Calculated properties

r²SCAN gives CdZn2TeO6 (R3) a magnetic moment per atom of 0.00 Bohr magnetons per atom. strained cells' stresses (r2SCAN) predicts that CuGaSeS (I212121) has a longitudinal elastic modulus (AMSET input) of 124 GPa. G0W0@r2SCAN predicts that Sr2HfSnO6 (R-3) (start: r²SCAN) has a minimum over k of Ec(k) − Ev(k) in r2SCAN-based G0W0 of 6.67 eV and an offset of the smallest direct gap above the band gap in G0W0 starting from r2SCAN of 0.09 eV. r2SCAN+rVV10 gives Rb3Cu3P2 (R-3m) a dn_avg/dP of 39.07 10⁻³ per GPa, a maximum stress-optic coefficient of 88 per TPa, a maximum acousto-optic figure of merit M2 for longitudinal waves of 126.92 10⁻¹⁵ s³/kg and a largest Brillouin scattering figure of merit n⁷p²/ρv of 919.7 10⁻⁹ m² s/kg. HSE06+D3 gives Li2Ca2Se3 (R-3m) a theoretical minimum direct band gap of 4.38 eV, a D_calc of 3.70 g/cc and a formation energy ΔEcp relative to the most competing phases of 2 meV/atom. PBEsol, on the structure from r2SCAN+rVV10 predicts that K4Po3 (R-3m) has a PBEsol high-frequency dielectric constant of 5.26. HSE06 with spin-orbit coupling gives K2BaCdAs2 (Pmc2_1) a HSE06 spin-splitting energy ΔE at the CBM of 0.000 meV, a HSE06 Rashba coefficient αR at the CBM of 0.13 eV Å, a single-axis share of the spin texture at the conduction band minimum in HSE06 of 79 % and an overall single-axis fraction of the CBM spin texture (HSE06) of 79 %. phonons alone in r2SCAN, at 300 K predicts that Ti3CdN (Pm-3m) has an electronic mean free path ℓ at T = 300 K calculated with r²SCAN of 3.0 nm. r²SCAN predicts that LiCu2As2 (I4/mmm) has an average volume per atom of 16.5 Å³ per atom. r2SCAN+rVV10 predicts that Li4SeBr2 (R3m) has a magnetic moment per atom of 0.00 Bohr magnetons per atom. r2SCAN+rVV10 gives LiAlSb (P-3m1) a magnetic moment per atom of 0.00 Bohr magnetons per atom. r2SCAN+rVV10 predicts that NaSbP2Se6 (P2_1) has a D_calc of 4.42 g/cc, a formation energy ΔEcp relative to the most competing phases of 13 meV/atom and a cohesive energy of the solid of 3.11 eV atom⁻¹. PBEsol gives CoScN (P4/mmm) an average volume per atom of 11.8 Å³ per atom. r²SCAN gives LuAlF6 (Fm-3m) an average volume per atom of 15.2 Å³ per atom. r2SCAN+D4 predicts that AgNO3·H2O (C2) has a CBM effective mass of 1.17 m₀. rev-vdW-DF2 predicts that tin dichloride difluoride (I4/mmm) has a magnetic moment per atom of 0.00 Bohr magnetons per atom. r2SCAN+rVV10 gives cubic antiperovskite K3OBr a theoretical Kane energy EP of the lowest direct interband transition of 0.74 eV and a theoretical absorption onset offset E_onset − Eg of 0.08 eV. AMSET in r2SCAN with spin-orbit coupling predicts that NaInSe2 (R-3m) (temperature: 600, carriers: electrons, doping: 19) has a thermoelectric power from AMSET for 10¹⁹ electrons/cm³ at 600 K of -355 μV/K. r2SCAN+rVV10 predicts that LiCaSb (P4/nmm) has an average volume per atom of 24.7 Å³ per atom. r²SCAN gives Li2ScZrN3 (R3m) a static k value of 33.2. r²SCAN predicts that Cs2KSc3Hf2S10 (C2/m) has a high-frequency dielectric constant of 5.12. r²SCAN predicts that CaGeSe2 (R-3m) has a heat of formation of -1.16 eV atom⁻¹. PBE predicts that ScTcC2 (R-3m) has a heat of formation of -0.16 eV atom⁻¹. phonons alone in PBEsol, at 300 K gives Li3Pd4Pb (P4/mmm) an electron MFP at 300 K of 18.8 nm.